Calculated properties

## rokühnite (H₄FeO₂Cl₂), neutral v_H, 36-atom host supercell
GGA-PBE results
mean outward relaxation of the nearest neighbours around the defect: 0.085 Å
greatest distance moved by any host atom: 0.268 Å

## Cd₂SSe (R3̄m), neutral v_S, 28-atom host supercell
GGA-PBE results
mean outward relaxation of the nearest neighbours around the defect: 0.229 Å
greatest distance moved by any host atom: 0.244 Å

## CoSbS (P2₁3), neutral v_Sb, 24-atom host supercell
GGA-PBEsol results
mean outward relaxation of the nearest neighbours around the defect: 0.132 Å
greatest distance moved by any host atom: 0.158 Å

## zinc blende CdSe, neutral v_Cd, 32-atom host supercell
GGA-PBE results
mean outward relaxation of the nearest neighbours around the defect: -0.178 Å
greatest distance moved by any host atom: 0.178 Å

## Zr₂GaBiTe₂ (P4̄m2), neutral v_Ga, 24-atom host supercell
GGA-PBEsol results
mean outward relaxation of the nearest neighbours around the defect: -0.026 Å
greatest distance moved by any host atom: 0.145 Å

## Co (Fm3̄m), neutral v_Co, 27-atom host supercell
GGA-PBEsol results
mean outward relaxation of the nearest neighbours around the defect: -0.005 Å
greatest distance moved by any host atom: 0.007 Å

## Si₅C (I4̄m2), neutral v_Si (site 2 of 3), 54-atom host supercell
r2SCAN meta-GGA results
mean outward relaxation of the nearest neighbours around the defect: -0.311 Å
greatest distance moved by any host atom: 0.468 Å

## MgCdSn₂O₆ (R3), neutral v_Sn (site 1 of 2), 40-atom host supercell
GGA-PBE results
mean outward relaxation of the nearest neighbours around the defect: 0.279 Å
greatest distance moved by any host atom: 0.460 Å